DFT results

interstitial Ni in amorphous Ni50Ta50, relaxed from the largest voids, mean over sites / DFT (r2SCAN) (remark: not checked against measurements; a learned potential made the glass) / solution energy relative to bulk Ni: -0.03 eV
Mo3Al in Pm-3n, La-for-Al substitution / optB86b-vdW on r2SCAN geometries (remark: not checked against measurements) / defect formation energy of dissolved La, chemical potentials fixed by bulk La and bulk Al: 5.14 eV
RhSi in Pnma, Mo on Rh's site / DFT (r2SCAN) (remark: not checked against measurements) / defect formation energy of dissolved Mo, chemical potentials fixed by bulk Mo and bulk Rh: 1.99 eV
TaN in P-62m, Ni-for-Ta substitution, the lowest of the inequivalent sites, rich limits set by the pure elements or spontaneous vacancies, ignoring other compounds / DFT (r2SCAN) (remark: not checked against measurements; may not be converged with the cell's size) / solution energy of Ni under Ta-rich conditions, relative to bulk Ni: 3.23 eV / solution energy of Ni under N-rich conditions, relative to bulk Ni: 0.53 eV
Ni2Si in Pnma, Cl trapped at a vacancy of Ni, the lowest of the inequivalent Ni sites, Cl next to 8 Ni, one Si atom moved from its own site to a site of Ni, including the vacancy's formation, Cl taken from Cl2 gas, removed Ni referred to the pure element / r2SCAN+rVV10 on rescaled r2SCAN geometries (remark: not checked against measurements) / solution energy E_sol excluding zero-point energy: 4.77 eV / solution energy with zero-point vibrational energy (ZPVE) evaluated at the r2SCAN level: 4.79 eV
Ta2C in P-3m1, Ga on C's site / DFT (r2SCAN) (remark: not checked against measurements) / Ga impurity formation energy, referenced to bulk Ga and diamond: 5.71 eV
borosilicate glass with 4 B per 15 Si and one extra Ir atom, charge -1, Fermi level at mid-gap, mean over cells' lowest sites / r2SCAN+rVV10 on r2SCAN geometries (remark: not checked against measurements; the glass is a bond-switching model) / solution energy relative to bulk Ir: 6.03 eV / E_sol vs. isolated Ir atom: -1.54 eV
RuSi in Pm-3m, Br at a vacancy trap on the Ru sublattice, Br next to 8 Si and 4 Ru, including the vacancy's formation, Br taken from HBr with release of H2, removed Ru referred to the pure element / RPBE on rescaled r2SCAN geometries (remark: not checked against measurements) / solution energy E_sol excluding zero-point energy: 7.84 eV / solution energy with zero-point vibrational energy (ZPVE) evaluated at the r2SCAN level: 7.85 eV
amorphous As2Se3, one N2 molecule, at one cell's lowest site, centred 2.84 Å from the nearest atom of the undisturbed glass, closest contact N to Se 3.15 Å / r2SCAN+rVV10 (remark: not checked against measurements; a learned potential made the glass) / incorporation energy E_inc (free-gas reference, negative means bound): -0.06 eV / zero-point correction to the dissolution energy: 0.03 eV
RuAl in Pm-3m, Os-for-Ru substitution, rich limits set by the pure elements or spontaneous vacancies, ignoring other compounds / optB86b-vdW on r2SCAN geometries (remark: not checked against measurements) / solution energy of Os under Ru-rich conditions, relative to bulk Os: 0.53 eV / solution energy of Os under Al-rich conditions, relative to bulk Os: -0.73 eV
Ni2Al3 in P-3m1, interstitial N, most stable site, N taken from N2 gas / RPBE on rescaled r2SCAN geometries (remark: not checked against measurements; the lowest interstitial has a host atom off its site, which may take a high barrier to reach; in the undisturbed crystal it would dissolve less, bind to vacancies more strongly and perhaps move faster) / solution energy E_sol excluding zero-point energy: 1.04 eV / solution energy with zero-point vibrational energy (ZPVE) evaluated at the r2SCAN level: 1.05 eV
Ti2CN in I4_1/amd, Bi-for-Ti substitution, an ordered alloy / RPBE on r2SCAN geometries (remark: not checked against measurements) / defect formation energy of dissolved Bi, chemical potentials fixed by bulk Bi and bulk Ti: 8.95 eV
interstitial In in amorphous Ti42Si8N50, relaxed from the largest voids, mean over sites / PBEsol on r2SCAN geometries (remark: not checked against measurements; a learned potential made the glass) / solution energy relative to bulk In: 0.79 eV
interstitial La in amorphous La2Si2O7, charge +3, Fermi level at mid-gap, mean over cells' lowest sites / DFT (r2SCAN) (remark: not checked against measurements; a learned potential made the glass) / solution energy relative to bulk La: -4.83 eV / E_sol vs. isolated La atom: -8.76 eV
interstitial Rh in amorphous La2O3, charge 0, mean over cells' lowest sites / DFT (r2SCAN) (remark: not checked against measurements; a learned potential made the glass; the glass settled further in some cells; an electronic state is unsure) / solution energy relative to bulk Rh: 1.77 eV / E_sol vs. isolated Rh atom: -3.63 eV
interstitial Co in amorphous Zn2SiO4, charge +3, Fermi level at mid-gap, mean over cells' lowest sites / DD-PBE0 on r2SCAN geometries (remark: not checked against measurements; a learned potential made the glass) / E_sol vs. isolated Co atom: -3.93 eV
MoP in P-6m2, La-for-Mo substitution / optB86b-vdW on r2SCAN geometries (remark: not checked against measurements) / defect formation energy of dissolved La, chemical potentials fixed by bulk La and bulk Mo: 2.55 eV
Ta2N in P-31m, Cr at an interstitial site / DFT (r2SCAN) (remark: not checked against measurements; it pushes an atom of N off its site) / solution energy of Cr relative to bulk Cr: 6.50 eV
an extra Au atom in amorphous HfO2, charge +1, Fermi level at mid-gap, mean over cells' lowest sites / r2SCAN+rVV10 on r2SCAN geometries (remark: not checked against measurements; a learned potential made the glass) / solution energy relative to bulk Au: 1.85 eV / E_sol vs. isolated Au atom: -1.97 eV
NbN in P-6m2, Sb at an interstitial site / DFT (r2SCAN) (remark: not checked against measurements; it pushes an atom of N off its site) / solution energy of Sb relative to bulk Sb: 13.62 eV
Ta4N5 in I4/m, Mo on Ta's site, rich limits set by the pure elements or spontaneous vacancies, ignoring other compounds / DFT (r2SCAN) (remark: not checked against measurements) / solution energy of Mo under Ta-rich conditions, relative to bulk Mo: 1.71 eV / solution energy of Mo under N-rich conditions, relative to bulk Mo: -0.25 eV
RuTi in Pm-3m, In-for-Ti substitution, rich limits set by the pure elements or spontaneous vacancies, ignoring other compounds / PBEsol on r2SCAN geometries (remark: not checked against measurements) / solution energy of In under Ru-rich conditions, relative to bulk In: -0.23 eV / solution energy of In under Ti-rich conditions, relative to bulk In: 1.28 eV
interstitial Ni in amorphous La2Hf2O7, charge +3, Fermi level at mid-gap, mean over cells' lowest sites / DFT (r2SCAN) (remark: not checked against measurements; a learned potential made the glass) / solution energy relative to bulk Ni: 2.60 eV / E_sol vs. isolated Ni atom: -1.99 eV
borosilicate glass (BSG) with 4 B atoms per 15 Si atoms (Si30B8O72 cell), one triplet O2 molecule, at one cell's lowest site, centred 3.15 Å from the nearest atom of the undisturbed glass, closest contact O to O 3.07 Å / r2SCAN on r2SCAN+rVV10 geometries (remark: not checked against measurements; the glass is a bond-switching model; the search can miss sites where the gas takes an electron or reacts) / incorporation energy E_inc (free-gas reference, negative means bound): -0.11 eV
an extra Ga atom in amorphous Ti47N33O20, relaxed from the largest voids, mean over sites / DFT (r2SCAN) (remark: not checked against measurements; a learned potential made the glass; the glass settled further at some sites) / solution energy relative to bulk Ga: 1.50 eV
MoSi2 in I4/mmm, Mn-for-Si substitution, rich limits set by the pure elements or spontaneous vacancies, ignoring other compounds / RPBE on r2SCAN geometries (remark: not checked against measurements; may not be converged with the cell's size) / solution energy of Mn under Mo-rich conditions, relative to bulk Mn: 0.82 eV / solution energy of Mn under Si-rich conditions, relative to bulk Mn: 1.51 eV
an extra Ti atom in amorphous In2O3, charge +4, Fermi level at mid-gap, mean over cells' lowest sites / DD-PBE0 on r2SCAN geometries (remark: not checked against measurements; a learned potential made the glass) / E_sol vs. isolated Ti atom: -14.77 eV
Ti3SiC2 in P6_3/mmc, Au-for-Si substitution / PBEsol on r2SCAN geometries (remark: not checked against measurements) / defect formation energy of dissolved Au, chemical potentials fixed by bulk Au and bulk Si: 1.00 eV
ZrN in Fm-3m, Bi-for-N substitution / optB86b-vdW on r2SCAN geometries (remark: not checked against measurements) / solution energy of Bi relative to bulk Bi and N2: 11.29 eV
Ti2AlN in P6_3/mmc, Cl at a vacancy trap on the Al sublattice, Cl next to 3 Ti, including the vacancy's formation, Cl taken from Cl2 gas, removed Al referred to the pure element / RPBE on rescaled r2SCAN geometries (remark: not checked against measurements) / solution energy E_sol excluding zero-point energy: 1.74 eV / solution energy with zero-point vibrational energy (ZPVE) evaluated at the r2SCAN level: 1.77 eV
NbSi2 in P6_222, Mg at an interstitial site / DFT (r2SCAN) (remark: not checked against measurements; it pushes an atom of Si off its site) / solution energy of Mg relative to bulk Mg: 4.41 eV
WSi2 in I4/mmm, Ir at an interstitial site / optB86b-vdW on r2SCAN geometries (remark: not checked against measurements; may not be converged with the cell's size) / solution energy of Ir relative to bulk Ir: 4.13 eV